Computed values

formula, space group, system, functional, remark, result
GdRhSi, "Pnma, No. 62", "(001) slab, outermost layer half a plane of Si, subsurface half a plane of Rh, half a plane of Rh, half a plane of Si and Gd", r2SCAN meta-GGA, -, workfunction 3.9 eV
C₂H₁₀N₂O₆P₂Zn₂, "P2₁/c, No. 14", "H-site vacancy, crystallographic site 4e, x/a = 0.14, y/b = 0.58, z/c = 0.93", DD-RSH-CAM, further charges may be stable, (+/0) CTL above the VBM 4.64 eV; (+/0) CTL below the CBM 5.20 eV; (0/−) CTL above the VBM 7.18 eV; (0/−) CTL below the CBM 2.66 eV